DFT results

Q: What does DFT-r2SCAN give for ordered In₀.₅Al₀.₅As₀.₂₅P₀.₇₅ [#7]?
A: The net magnetization is 0.00 μB/atom.

Q: What does DFT-PBEsol give for TaSbO₄ [#9]?
A: The net magnetization is 0.00 μB/atom.

Task: estimate the DFT-r2SCAN result for intermetallic ZrNb₆ [#139].
Answer: net magnetization 0.00 μB/atom

Task: estimate the r2SCAN+rVV10 result for Rb2TlSbI6 [I4/m].
Answer: net magnetization 0.00 μB/atom

Task: estimate the rev-vdW-DF2 result for TiOI [#59].
Answer: net magnetization 0.00 μB/atom

Q: What does r2SCAN+rVV10 give for LiB₂C₂ [#164]?
A: The net magnetization is 0.00 μB/atom.

Task: estimate the DFT-r2SCAN result for AuSbI3Br [P1].
Answer: net magnetization 0.00 μB/atom

Q: What does DFT-r2SCAN give for TmCuGaO₄ (thulium copper gallium oxide) [#160] (remark: 4f moments left out; the magnetic order is undecided)?
A: The net magnetization is 0.14 μB/atom.

Task: estimate the DFT-r2SCAN result for KMg₂F₅ (potassium magnesium fluoride) [#189].
Answer: net magnetization 0.00 μB/atom

Q: What does r2SCAN+rVV10 give for CsScF3 [P63/mmc]?
A: The net magnetization is 0.00 μB/atom.

Task: estimate the r2SCAN+rVV10 result for La₂GeI₂ [#166].
Answer: net magnetization 0.00 μB/atom

Q: What does r2SCAN+rVV10 give for InTaOF₄ [#5]?
A: The net magnetization is 0.00 μB/atom.

Q: What does r2SCAN+rVV10 give for ordered K₀.₅Na₀.₅AlSe₂ [#5]?
A: The net magnetization is 0.00 μB/atom.

Q: What does r2SCAN+rVV10 give for rock-salt neodymium monoselenide (remark: 4f moments left out)?
A: The net magnetization is 0.00 μB/atom.

Q: What does DFT-r2SCAN give for intermetallic Lu₅Ir₂ [#15]?
A: The net magnetization is 0.00 μB/atom.

Task: estimate the DFT-r2SCAN result for Ba5Ca3Nb9O27 [Cm].
Answer: net magnetization 0.00 μB/atom